Calculated properties

| crystal | space group | case | theory | remark | result |
|---|---|---|---|---|---|
| OH-terminated amorphous InGaZnO4 (6.9 OH nm⁻²) | - | In atom (in C10H14InO4; bonded to 4 O, and to 2 O of the surface) of the adsorbed product of the step O-H* + In(acac)3 → O-In(acac)2* + Hacac, areal coverage of 0.86 per square nanometer | r2SCAN ΔSCF on r2SCAN+rVV10 geometries | its lab check passed, but had no case like this; one small patch, and a learned potential made the glass; the surface is metastable, as it has a lower form; the product may have lower forms | In 3d5/2 relative binding energy (substrate line set to zero) 0.52 eV; ΔBE_initial(In 3d5/2) vs. substrate peak 0.12 eV; ΔBE_final(In 3d5/2) vs. substrate peak 0.40 eV |
| amorphous Al2O3 with 7.2 OH per nm² | - | reaction O-[C3H9Si]* + MoO2Cl2 → O-MoO2Cl* + [C3H9Si]Cl at a full inhibitor layer of hexamethyldisilazane (bound by SiMe3(NHSiMe3) + H* → SiC3H9* + SiC3H11N; 2.7 per nm²), less one molecule per cell,, 1.11 nm² cell, gas at 10 Pa | transition-state theory on optB88-vdW//r2SCAN+rVV10 | not checked against measurements; one patch of a glass that a learned potential made; the slab has a lower form; with estimated vibrations | log10 of the first-order rate constant for reaction of the adsorbed species, in s⁻¹, at 400 °C 1.6 |
| N6 Nb5 | P6_3/mcm | r2SCAN-relaxed structure | PBEsol + Boltzmann transport with a constant mean free path | the same calculation in r2SCAN missed its lab check | apparent carrier density 1/(e·abs(⟨R_H⟩)) at 295 K 1.46 ×10²² cm⁻³; 295 K Hall mobility per nm of MFP 2.36 cm²/Vs |
| surface reaction W(CH3)Cl4* + H* ⟶ WCl4* + CH4* on the W(110) slab | - | - | RPBE//rev-vdW-DF2 | the path may rise further; only an estimate, as no saddle converged | activation energy relative to the separately adsorbed reactants 1.40 eV |
| Si–C bond-breaking reaction between H2O and the organosilicate low-k model compound Si(OH)F2-CH3 in the aqueous phase | - | model with 3 extra explicit waters, reacting associatively in pure water | DLPNO-CCSD(T)/CBS//B3LYP-D4 plus ωB97M-V/SMD solvation | this method missed its lab check | largest free energy barrier at 25 °C measured from the reactants or any preceding minimum 177.2 kJ mol⁻¹; log10 k (Eyring, per bond, k in s⁻¹, 25 °C, pure water) -18.2 |
| calcium-doped wurtzite Zn0.67Mg0.33O (4.17% of cation sites) | - | 0 GPa, Zn30Mg16Ca2O48 quasirandom supercell, single configuration | r2SCAN+rVV10 | - | effective coordination number of O 3.9; mean bond length of oxygen atoms 1.974 angstrom |
| Ru(0001) slab with an ordered (2×2) overlayer of O adatoms in threefold hcp positions (¼ monolayer) | - | Ru atom (bonded to 10 C) of intact adsorbed Ru(EtCp)2, areal coverage of 0.99 per square nanometer | r2SCAN ΔSCF on r2SCAN+rVV10 geometries | not checked against measurements; less sure for a transition metal in a compound | core-level Ru 3d5/2 binding-energy shift (relative to Ru bonded to 10 C in gaseous Ru(EtCp)2, after adding the adsorbate-free surface's work function) -0.13 eV; initial-state part of the Ru 3d5/2 shift (relative to Ru bonded to 10 C in gaseous Ru(EtCp)2, after adding the adsorbate-free surface's work function) 1.54 eV; final-state (screening) part of the Ru 3d5/2 shift (relative to Ru bonded to 10 C in gaseous Ru(EtCp)2, after adding the adsorbate-free surface's work function) -1.67 eV |
| HfCp2Cl2 adsorbed on α-cristobalite SiO2(101) with 4.9 single silanols per nm² | - | associative (non-dissociative) adsorption at 0.61 nm⁻² | ωB97M-V//r2SCAN+rVV10 | the same calculation in r2SCAN+rVV10 missed its lab check | adsorbate binding energy E_b (more negative = stronger binding) -0.97 eV |
| gas-phase reaction [AlCl2(OMe)]2 → 2 AlCl2(OMe) | - | - | a collision-limit estimate on ωB97M-V//PBE0-D3(BJ) | not checked against measurements | log₁₀ of the upper-bound high-pressure-limit rate coefficient in s⁻¹ at 200 °C -11.1; log₁₀ of the upper-bound high-pressure-limit rate coefficient in s⁻¹ at 300 °C -5.5; log₁₀ of the upper-bound high-pressure-limit rate coefficient in s⁻¹ at 400 °C -1.6 |
| Al | Fm-3m | F_Al–F_Al pair (both F atoms off-center), 108-site supercell, 2.28 Å apart, on lattice sites 4.88 Å apart, sharing 2 host neighbours, each F beside 3 Al | PBEsol on rescaled r2SCAN geometries | the same calculation in r2SCAN missed its lab check on indium's pairs in Cu and Ag; takes r2SCAN's k-mesh correction, which is too large for this functional; may include binding to the vacancy beside F; the interaction reaches far, so further shells and periodic images may matter | binding energy E_b (positive values indicate an attractive interaction) 0.359 eV |
| the reaction H2* → 2 H* on Mo(110) precovered with 5.3 Cl per nm² | - | 1.12 nm² cell | optB88-vdW//rev-vdW-DF2 | the same calculation in rev-vdW-DF2 missed its lab check on clean surfaces' barriers | activation barrier relative to the adsorbed reactant 0.10 eV; E_TS − E(separately adsorbed products) 1.05 eV; E_TS − E(gas-phase reactant) -0.01 eV; E_TS(covered) − E_TS(clean), both relative to the gas phase 0.25 eV |
| amorphous In-Ga oxide (In:Ga = 2:1) | - | O vacancy (charge +1; the missing O was bonded to 2 In and 2 Ga; nearest metals Ga at 1.8 Å, Ga at 1.9 Å, In at 2.6 Å, In at 2.9 Å and Ga at 3.4 Å) | DFT-HSE06 | not checked against measurements; a learned potential made the glass | relative energy E_rel (zero at the mean of the two neighboring charge states, positive for a never-stable form) 1.67 eV |